crystal & space group & theory & remark & highest zone-center phonon [cm-1] \\
\hline
Cu2TiSb & P4/mmm & DFT-HSE06 & without LO-TO splitting & 293 \\